{"formula": "conversion of adsorbed H2O2 and adsorbed chlorine into adsorbed OOH and adsorbed HCl on Rh(111)", "xc": "harmonic transition-state theory on rev-vdW-DF2", "remark": "this method missed its lab check on barriers; a bond is so stretched that an adsorbate may be little more than its pieces; only an estimate, as no saddle converged", "log10 of the backward rate constant in s⁻¹ (300 °C, per site at unit coverages)": 11.6}
{"formula": "the reaction AlH3Br* → AlH3* + Br* on Mo(110)", "xc": "harmonic transition-state theory on RPBE//rev-vdW-DF2", "remark": "no saddle, as the path falls straight to the products; further bonds break past the saddle", "log10 of the backward rate constant in s⁻¹ (300 °C, per site at unit coverages)": 9.2}
{"formula": "the reaction PH2* → PH* + H* on Si-terminated hexagonal MoSi2(10-11)", "xc": "harmonic transition-state theory on optB88-vdW//rev-vdW-DF2", "remark": "the same calculation in rev-vdW-DF2 missed its lab check on barriers; the saddle is mainly another motion than the bond's breaking", "log10 of the backward rate constant in s⁻¹ (300 °C, per site at unit coverages)": 7.2}
{"formula": "reaction hfac* → CF2C(O)CHC(CF3)O* + F* on Al-terminated θ-CuAl2(001)", "case": "hfac: hexafluoroacetylacetonate", "xc": "harmonic transition-state theory on RPBE//rev-vdW-DF2", "log10 of the backward rate constant in s⁻¹ (300 °C, per site at unit coverages)": -6.4}
{"formula": "bond scission in Mo(NH2)(HF)F4* to give Mo(NH2)F4* and HF* on a β-Mo2N(001) slab terminated by Mo and N atoms", "xc": "harmonic transition-state theory on r²SCAN+rVV10//rev-vdW-DF2", "remark": "the same calculation in rev-vdW-DF2 missed its lab check on barriers; may include the slab's own magnetism; the program warned about an electronic state; no saddle, as the path falls straight to the products; a reactant or product has no intact minimum; further bonds break past the saddle", "log10 of the backward rate constant in s⁻¹ (300 °C, per site at unit coverages)": -8.7}
{"formula": "reaction Ru(C6H6)(chd)* → Ru(cyclo[CH2CHCHCHCHCH])(C6H6)* + H* on Ru(0001)", "case": "chd: 1,3-cyclohexadiene", "xc": "harmonic transition-state theory on RPBE//rev-vdW-DF2", "log10 of the backward rate constant in s⁻¹ (300 °C, per site at unit coverages)": -4.0, "log10 of the reaction probability per collision from the gas (300 °C)": -14.0}
{"formula": "dissociation of adsorbed Al(CH3)2I into Al(CH3)2* and I* on Al-terminated Al3Ti(110)", "xc": "harmonic transition-state theory on r²SCAN+rVV10//rev-vdW-DF2", "remark": "the same calculation in rev-vdW-DF2 missed its lab check on barriers; no saddle, as the path falls straight to the products; further bonds break past the saddle", "log10 of the backward rate constant in s⁻¹ (300 °C, per site at unit coverages)": 11.3, "log10 of the reaction probability per collision from the gas (300 °C)": 0.0}
{"formula": "dissociation of adsorbed SiCl3I into SiCl2I* and Cl* on Si-terminated Mo3Si(110)", "xc": "harmonic transition-state theory on rev-vdW-DF2", "remark": "this method missed its lab check on barriers; DFT didn't follow the whole path", "log10 of the backward rate constant in s⁻¹ (300 °C, per site at unit coverages)": -0.3, "log10 of the reaction probability per collision from the gas (300 °C)": 0.0}
{"formula": "splitting of chemisorbed CO2 into adsorbed CO and an oxygen adatom on Si-terminated WSi2(112) with the tetragonal structure", "xc": "harmonic transition-state theory on r²SCAN+rVV10//rev-vdW-DF2", "remark": "the same calculation in rev-vdW-DF2 missed its lab check on barriers; the surface itself rearranges", "log10 of the backward rate constant in s⁻¹ (300 °C, per site at unit coverages)": 6.5}
{"formula": "the reaction C2H5* → CH3* + CH2* on Al-terminated γ-TiAl(110)", "xc": "harmonic transition-state theory on RPBE//rev-vdW-DF2", "remark": "a lower minimum than the products' lies just after the saddle", "log10 of the backward rate constant in s⁻¹ (300 °C, per site at unit coverages)": -0.5}
{"formula": "reaction Nb(CH2)* → Nb* + CH2* on Si-terminated NbSi2(10-12)", "xc": "harmonic transition-state theory on r²SCAN+rVV10//rev-vdW-DF2", "remark": "the same calculation in rev-vdW-DF2 missed its lab check on barriers; the surface itself rearranges", "log10 of the backward rate constant in s⁻¹ (300 °C, per site at unit coverages)": 4.5}
{"formula": "reaction TaH2(Cp)* → TaH(Cp)* + H* on Si-terminated TaSi2(10-12)", "xc": "harmonic transition-state theory on r²SCAN+rVV10//rev-vdW-DF2", "remark": "the same calculation in rev-vdW-DF2 missed its lab check on barriers", "log10 of the backward rate constant in s⁻¹ (300 °C, per site at unit coverages)": 9.6}
{"formula": "*CH3CH(CH3)NC(CH2)NC(CH3)CH3 → *CH3CH(CH2)NC(CH2)NC(CH3)CH3 + *H on the Ni/Si-terminated NiSi(111) facet", "xc": "harmonic transition-state theory on optB88-vdW//rev-vdW-DF2", "remark": "the same calculation in rev-vdW-DF2 missed its lab check on barriers; the surface itself rearranges", "log10 of the backward rate constant in s⁻¹ (300 °C, per site at unit coverages)": -9.7}
{"formula": "the reaction SiHCl3* → SiCl3* + H* on Co/Si-terminated CoSi(100) precovered with 7.7 O per nm²", "case": "1.17 nm² cell", "xc": "harmonic transition-state theory on optB88-vdW//rev-vdW-DF2", "remark": "the same calculation in rev-vdW-DF2 missed its lab check on clean surfaces' barriers; the surface itself rearranges; the layer rearranges into a lower form than its reference; an adsorbed state may be short-lived; the layer has a lower arrangement that the search missed; counts from the reactant's rearranged layer; the barrier may be too low, as DFT didn't follow the whole path", "log10 of the backward rate constant in s⁻¹ (300 °C, per site at unit coverages)": 0.4}
{"formula": "H2O2* → 2 OH* on W(110)", "xc": "harmonic transition-state theory on rev-vdW-DF2", "remark": "this method missed its lab check on barriers; no saddle, as the path falls straight to the products; a reactant or product has no intact minimum", "log10 of the backward rate constant in s⁻¹ (300 °C, per site at unit coverages)": -18.0}
{"formula": "SiH3I* dissociation to SiH3* + I* on Si-terminated RhSi(011), a MnP-type structure indexed with b < a < c", "xc": "harmonic transition-state theory on rev-vdW-DF2", "remark": "this method missed its lab check on barriers; no saddle was found on the path", "log10 of the backward rate constant in s⁻¹ (300 °C, per site at unit coverages)": 1.7, "log10 of the reaction probability per collision from the gas (300 °C)": 0.0}